DFT results

Compound & Case & Theory & Remark & Result \\
\hline
bare silicon (001) surface with a 2×1 reconstruction & band of the Si-H stretch of SiH bonded to three Si (one mode per cell) at the reacting site after the step SiH3Cl(g) → SiH2Cl* + H* (at the two atoms of one dimer (bare Si and bare Si)), supercell cross-section 2.4 nm² & r2SCAN+rVV10 & the product may have lower forms & avg. bond length (stretching bonds) 1.492 Å; longitudinal Cartesian force constant between the bonded atoms 16.1 eV/Å² \\
Ge(100)-(2×1), with one OH and one H on each dimer, and every OH on the same side of the row & band of the antisymmetric Hf-N stretch of N bonded to two C and Hf (mixed with the rock of CH3 bonded to N; skeletal bend at N bonded to two C and Hf; one mode per cell) at the reacting site after the step O-H* + Hf(NEtMe)4 → O-Hf(NEtMe)3* + HNEtMe, 1.3 nm² cell & rev-vdW-DF2 & the product may have lower forms & avg. bond length (stretching bonds) 2.062 Å \\
β-Si3N4(0001) with 6.0 OH and 6.0 NH per nm² & band of the O-H stretch of hydrogen-bonded OH bonded to Si (9 modes per cell), 1.5 nm² cell & rev-vdW-DF2 & - & avg. bond length (stretching bonds) 0.985 Å \\
amorphous SiO$_{2}$ surface carrying 4.1 × 10¹⁴ OH/cm² & band of the Si-O stretch of OH bonded to Si (mixed with the motion of the slab's own bonds; the lower in wavenumber of 2 such; one mode per cell) at the reacting site before the step O-H* + SiPh(OMe)3 → O-SiPh(OMe)2* + MeOH, supercell cross-section 1.5 nm² & r2SCAN+rVV10 & one small patch, and a learned potential made the glass & avg. bond length (stretching bonds) 1.633 Å; longitudinal Cartesian force constant between the bonded atoms 25.9 eV/Å² \\
hydroxyl-terminated α-Al$_{2}$O$_{3}$(0001) (15.3 μ-OH/nm²) & band of the Al-O stretch of OH bonded to two Al (mixed with the motion of the slab's own bonds; one mode per cell) at the reacting site after the step O-H* + SiMe3Cl → O-SiMe3* + HCl, supercell cross-section 1.4 nm² & HSE06-D3(BJ) & the product may have lower forms & avg. bond length (stretching bonds) 1.805 Å \\
Ru(0001) with no preadsorbed species & band of the C-H stretch of CH2 bonded to C and three Ru (the higher in wavenumber of 2 such; one mode per cell) at the reacting site before the step Et* + H* → C2H6 (earlier: C2H6 dissociates at a bond to H), supercell cross-section 1.0 nm² & rev-vdW-DF2 & - & avg. bond length (stretching bonds) 1.162 Å \\
hydroxyl-terminated hexagonal La$_{2}$O$_{3}$(0001) with a surface OH density of 10.0 nm⁻² & band of the O-H stretch of weakly hydrogen-bonded OH bonded to three La (one mode per cell), supercell cross-section 1.2 nm² & rev-vdW-DF2 & one of several forms of this termination & avg. bond length (stretching bonds) 0.977 Å \\
hydroxylated MgO(111), with 13.1 bridging OH per nm² & band of the antisymmetric Si-C stretch of CH3 bonded to Si (mixed with the rock of CH3 bonded to Si; one mode per cell) at the reacting site after the step O-H* + SiMe3(NMe2) → O-SiMe3* + HNMe2, supercell cross-section 0.9 nm² & r2SCAN+rVV10 & the product may have lower forms & avg. bond length (stretching bonds) 1.890 Å; longitudinal Cartesian force constant between the bonded atoms 13.3 eV/Å²; proportion of the band due to the named motion 60 % \\
hydroxylated monoclinic HfO2(-111), with 2.3 terminal OH and 2.3 bridging OH per nm² & band of the antisymmetric Hf-O stretch of OH bonded to two Hf (mixed with the skeletal bend at Hf bonded to seven O; one mode per cell) at the reacting site after the step O-H* + HfI4 → O-HfI3* + HI, 1.3 nm² cell & rev-vdW-DF2 & the product may have lower forms & avg. bond length (stretching bonds) 2.115 Å \\
AlN(0001), with NH2 on three in four of the top Al atoms and NH3 on the rest & band of the symmetric N-H stretch of weakly hydrogen-bonded NH2 bonded to Al (6 modes per cell), 1.0 nm² cell & DFT (PBEsol) & the slab has an unscreened polarization field & avg. bond length (stretching bonds) 1.025 Å \\
GaN(0001) surface with 75% of the surface Ga sites terminated by OH and 25% by H$_{2}$O & band of the O-H stretch of hydrogen-bonded OH bonded to Ga (one mode per cell), supercell cross-section 1.0 nm² & DFT (PBEsol) & the slab has an unscreened polarization field & avg. bond length (stretching bonds) 0.986 Å \\